{"formula": "CH3(ad) on Mo(110) precovered with the same species at an areal density of 7.1 nm⁻²", "case": "simulation cell of 1.12 nm² in the surface plane", "xc": "rev-vdW-DF2", "shortest adsorbate-to-substrate C–Mo bond distance [Å]": 2.34, "shortest adsorbate-to-substrate H–Mo bond distance [Å]": 2.10, "longest C-H bond length in the adsorbate [Å]": 1.13}